First-principles data

Ba3HfTi2O9 (space group P4/mmm), under 6 GPa by LDA → effective mass of electrons 0.59 m_e
MgZnO2 (space group P4/mmm) by GGA-PBE → effective mass of electrons 0.25 m_e